First-principles data

| Compound | Space group | System | Theory | Electron affinity [eV] |
|---|---|---|---|---|
| low-temperature orthorhombic NaCN | #59 | (001) slab, thickness t = 9.7 Å | HSE06 | 2.00 |